First-principles data

Compound, Space group, Case, Method, Mean density of states in a window of roughly ±0.4 eV centred on E_F [states/eV per atom]
Sr5Al6, P-6m2, "neutral Sr vacancy (14-fold site), 33-atom cell", r2SCAN-L, 0.638